First-principles data

Q: What does DFT-r2SCAN give for a neutral Co monovacancy (site 3 of 4) in Co2GeSi in R3 (simulation box of 32 atoms)?
A: The mean outward shift of the defect site's first shell of neighbours is -0.039 Å and the largest shift of a host atom is 0.101 Å.

Task: estimate the DFT-r2SCAN result for a neutral Se monovacancy (site 5 of 5) in Cs2PSe5 in P-1 (simulation box of 32 atoms).
Answer: mean outward shift of the defect site's first shell of neighbours -0.765 Å and largest shift of a host atom 1.388 Å

Q: What does DFT-r2SCAN give for a neutral Sb-on-vanadium antisite defect in V4Co5Sb5 in I-4 (simulation box of 28 atoms)?
A: The mean outward shift of the defect site's first shell of neighbours is 0.053 Å and the largest shift of a host atom is 0.105 Å.

Q: What does DFT-r2SCAN give for a neutral Te monovacancy (site 1 of 2) in Sc6Si2Te3Se in P-1 (simulation box of 36 atoms)?
A: The mean outward shift of the defect site's first shell of neighbours is -0.011 Å and the largest shift of a host atom is 0.050 Å.

Q: What does DFT-r2SCAN give for a neutral Bi monovacancy in Pd5BiSe in P4/mmm (simulation box of 28 atoms)?
A: The mean outward shift of the defect site's first shell of neighbours is -0.073 Å and the largest shift of a host atom is 0.080 Å.

Q: What does DFT-r2SCAN give for a neutral Si monovacancy (site 4 of 5) in Pt2Ni6Ge3Si5 in Pm (simulation box of 32 atoms)?
A: The mean outward shift of the defect site's first shell of neighbours is 0.083 Å and the largest shift of a host atom is 0.156 Å.

Q: What does DFT-r2SCAN give for a neutral Te vacancy (site 2 of 3) in HgZn4Te5 in I-4m2 (30-atom cell)?
A: The mean outward shift of the defect site's first shell of neighbours is -0.073 Å and the largest shift of a host atom is 0.970 Å.

Q: What does DFT-r2SCAN give for a neutral Pd-on-Au antisite in PdAuIn4 in P4/mmm (24-atom cell)?
A: The mean outward shift of the defect site's first shell of neighbours is -0.060 Å and the largest shift of a host atom is 0.060 Å.

Q: What does DFT-r2SCAN give for a neutral Au-on-K antisite defect in K2AuSb in Cmcm (simulation box of 32 atoms)?
A: The mean outward shift of the defect site's first shell of neighbours is -0.114 Å and the largest shift of a host atom is 1.348 Å.

Q: What does DFT-r2SCAN give for a neutral Sn-on-S antisite defect (next to 1 Sn and 2 Zr) in SnZr2MoS8 in C2/m (simulation box of 24 atoms)?
A: The mean outward shift of the defect site's first shell of neighbours is 0.156 Å and the largest shift of a host atom is 0.511 Å.

Q: What does DFT-r2SCAN give for a neutral Ca monovacancy in CaYZn4 in Immm (simulation box of 24 atoms)?
A: The mean outward shift of the defect site's first shell of neighbours is -0.069 Å and the largest shift of a host atom is 0.123 Å.

Task: estimate the DFT-r2SCAN result for a neutral Ti-on-In antisite defect in Ti2Ir2In in P4/mbm (simulation box of 30 atoms).
Answer: mean outward shift of the defect site's first shell of neighbours 0.010 Å and largest shift of a host atom 0.154 Å